compound  symmetry  case  method  substitution energy E_sub [eV]
ordered In₀.₈Ga₀.₂As  Cm  N_As (site 1 of 5), 1 in 15  PET-OMAD-S (machine-learned potential)  1.02